Simulation summary

Mg-Sc-Zn compound Mg₂ScZn [P4mm], (1 1 0) facet, 4.4 Å film | HSE06 | mean density of states in a window of roughly ±0.2 eV centred on EF 0.567 states/eV per atom
Co3Ag2Al [C2/m], (100) surface, 12.2 Å film | WC | mean density of states in a window of roughly ±0.2 eV centred on EF 0.938 states/eV per atom | spin polarization P close to the Fermi level -60.62 % | highest spin moment of any atom 1.705 μ_B
LaCoSb₂ (lanthanum cobalt antimonide) [P4/nmm], (1 0 0) facet, 6.5 Å film | PBEsol (remark: doubtful) | mean density of states in a window of roughly ±0.2 eV centred on EF 0.756 states/eV per atom | spin polarization P close to the Fermi level 2.86 %
CaZnSn [P63mc], (10-10) surface, 16.0 Å film | r2SCAN | mean density of states in a window of roughly ±0.2 eV centred on EF 0.340 states/eV per atom
Ca-La-Ir compound Ca₂LaIr [Pnma], (0 0 1) facet, 9.8 Å film | HSE06 | mean density of states in a window of roughly ±0.2 eV centred on EF 0.563 states/eV per atom
CaCuAs (calcium copper arsenide) [P-6m2], (11-20) facet, 6.1 Å film | mBEEF | mean density of states in a window of roughly ±0.2 eV centred on EF 0.113 states/eV per atom
GdRuSi (gadolinium ruthenium silicide) [P4/nmm] | v2-sregTM | mean density of states in a window of roughly ±0.2 eV centred on EF 0.695 states/eV per atom | spin polarization P close to the Fermi level -20.05 % | highest spin moment of any atom 6.933 μ_B
rock-salt neptunium antimonide, (0 0 1) facet, 15.3 Å film | PBEsol+D3(BJ)-ATM | mean density of states in a window of roughly ±0.2 eV centred on EF 4.304 states/eV per atom | spin polarization P close to the Fermi level 96.33 % | highest spin moment of any atom 3.644 μ_B
Y-Pt-In compound Y₂Pt₂In₃ [C2/m], (0 0 1) facet, 6.8 Å film | r²SCAN+SOC | mean density of states in a window of roughly ±0.2 eV centred on EF 0.605 states/eV per atom
Ag-Ga-Al compound AgGa₄Al₃ [C2/m], (0 1 0) facet, 5.8 Å film | mBEEF | mean density of states in a window of roughly ±0.2 eV centred on EF 0.381 states/eV per atom
ordered LaP₀.₈Sb₀.₂ [C2/m] | OFR2 | mean density of states in a window of roughly ±0.2 eV centred on EF 0.094 states/eV per atom
1T-PdSe2 [P-3m1], (11-20) surface, 7.5 Å film | HSE06 | mean density of states in a window of roughly ±0.2 eV centred on EF 0.332 states/eV per atom
Ba-Mg-Pt compound BaMg₅Pt₂ [Immm], (0 1 0) facet, 4.1 Å film | HSE06 (remark: doubtful) | mean density of states in a window of roughly ±0.2 eV centred on EF 0.460 states/eV per atom
Mg₂Cu₃P (magnesium copper phosphide) [P6₃/mmc], (10-10) facet, 12.9 Å film | r2SCAN | mean density of states in a window of roughly ±0.2 eV centred on EF 0.231 states/eV per atom
Sr-Ca compound Sr₈Ca [I4/mmm], (0 0 1) facet, 8.8 Å film | BLYP | mean density of states in a window of roughly ±0.2 eV centred on EF 1.354 states/eV per atom
rhombohedral polonium, (0001) facet, 12.6 Å film | PBEsol (remark: doubtful) | mean density of states in a window of roughly ±0.2 eV centred on EF 0.853 states/eV per atom
ordered Hf₀.₇₅Ti₀.₂₅Te₂ [R-3m], free-standing 2D crystal, 1 layer | r²SCAN+D3(BJ) (remark: doubtful) | mean density of states in a window of roughly ±0.2 eV centred on EF 0.212 states/eV per atom
Ni-Cu compound NiCu₃ [I4/mmm], (1 0 0) facet, 8.9 Å film | r2SCAN | mean density of states in a window of roughly ±0.2 eV centred on EF 0.455 states/eV per atom
In-Ga-Bi compound InGa₄Bi, slab cut parallel to the (11-20) plane, about 7 Å thick, with Zn for the outermost Ga | HSE06 | mean density of states in a window of roughly ±0.2 eV centred on EF 0.430 states/eV per atom
Ga3Bi [P63/mmc], (0001) surface, 9.2 Å film | PBEsol (remark: doubtful) | mean density of states in a window of roughly ±0.2 eV centred on EF 0.389 states/eV per atom
Ca-Mg compound Ca₄Mg₃ [R-3], (10-10) facet, 8.6 Å film | BEEF-vdW | mean density of states in a window of roughly ±0.2 eV centred on EF 1.023 states/eV per atom
Sc5GeS5, (100) film, about 11 Å thick (on the ordered crystal's own axes), with Y for the outermost Sc | r²SCAN-L | mean density of states in a window of roughly ±0.2 eV centred on EF 0.314 states/eV per atom
ZrInTe (zirconium indium telluride) [I4/mmm], (1 0 0) facet, 8.0 Å film | GAM (remark: doubtful) | mean density of states in a window of roughly ±0.2 eV centred on EF 0.783 states/eV per atom
Ba-Pd-In compound BaPdIn [P-62m], (10-10) facet, 20.1 Å film | PBEsol | mean density of states in a window of roughly ±0.2 eV centred on EF 0.633 states/eV per atom
beta-plutonium sesquioxide | vdW-DF2 (remark: doubtful) | mean density of states in a window of roughly ±0.2 eV centred on EF 1.496 states/eV per atom | spin polarization P close to the Fermi level 100 %
Y-Ag-Al compound YAg₂Al [Fm-3m], (1 1 0) facet, 9.5 Å film | LDA | mean density of states in a window of roughly ±0.2 eV centred on EF 0.572 states/eV per atom
Au₄In₂SnSb (gold indium tin antimonide) [I4/mmm], (1 0 0) facet, 14.0 Å film | r2SCAN (remark: doubtful) | mean density of states in a window of roughly ±0.2 eV centred on EF 0.465 states/eV per atom
GeNb₃Si₂Ti₃, slab cut parallel to the (10-10) plane, about 12 Å thick (on the ordered crystal's own axes), with Sn for the outermost Si | HSE06 | mean density of states in a window of roughly ±0.2 eV centred on EF 0.482 states/eV per atom
Ta-Rh compound Ta₈Rh [I4/mmm] | PBEsol | mean density of states in a window of roughly ±0.2 eV centred on EF 0.848 states/eV per atom | GH 76.89 GPa | VRH-averaged elastic modulus E 206.6 GPa | elastic constant C11 329.3 GPa | elastic constant C12 163.9 GPa | elastic constant C13 174.3 GPa
LaO₃ (lanthanum oxide) [Cmcm], (0 0 1) facet, 6.2 Å film | r2SCAN | mean density of states in a window of roughly ±0.2 eV centred on EF 0.409 states/eV per atom
Pd-Ni compound PdNi₄, slab cut parallel to the (110) plane, about 9 Å thick ({100} on the underlying cubic axes), with Au for the outermost Pd | HSE06 (remark: doubtful: the run may have ended in a false, metastable or unconverged electronic or spin state) | mean density of states in a window of roughly ±0.2 eV centred on EF 0.206 states/eV per atom | spin polarization P close to the Fermi level -3.93 % | highest spin moment of any atom 1.126 μ_B
Mg-Y-Cu-Zn compound Mg₃Y₃CuZn₂ [P-62m] | HSE06 | mean density of states in a window of roughly ±0.2 eV centred on EF 0.620 states/eV per atom